L12 SnNi3 in #221, Lu at the Sn position (Lu_Sn), 1 in 8 / HSE06 / substitution energy: -0.38 eV